DFT results

At the r²SCAN+rVV10 level, C [P6_3/mmc, hexagonal] (graphite-type, shear plane (0001), shear direction [2-1-10], all other σij = 0) shows a gap between the layers (at 10.5% shear strain) of 3.351 Å, a gap between the layers (at 10.9% shear strain) of 3.352 Å, a gap between the layers (at 11.4% shear strain) of 3.353 Å, a gap between the layers (at 12.2% shear strain) of 3.355 Å, a gap between the layers (at 14% shear strain) of 3.358 Å and a gap between the layers (at 17.5% shear strain) of 3.362 Å.